r2SCAN+rVV10 predicts that BaGa2GeSe6 (BGGSe) [P1] has an energy above the convex hull of 0.0 meV/atom, an E_coh per atom of 3.84 eV per atom and a crystallographic density D_x of 5.15 g/cc. Experiment gives BaGa2GeSe6 (trigonal, R3) a density of 5.201 g/cm³ (calculated from lattice parameters, X-ray).

DFT (r2SCAN) predicts that LiSr2ReO6 [I4/m] has an energy above the convex hull of 0.0 meV/atom, an E_coh per atom of 5.55 eV per atom, a crystallographic density D_x of 6.33 g/cc and an E_form (SOC) of -2.572 eV per atom.

DFT (r2SCAN) gives LaCuO3 [Pm-3m] an energy above the convex hull of 18 meV/atom, an E_coh per atom of 5.52 eV per atom and a crystallographic density D_x of 7.34 g/cc.

r2SCAN+rVV10 gives CsMgSb (cesium magnesium antimonide) [P4/nmm] an energy above the convex hull of 0.0 meV/atom, an E_coh per atom of 2.55 eV per atom, a crystallographic density D_x of 4.33 g/cc and an E_form (SOC) of -0.758 eV per atom.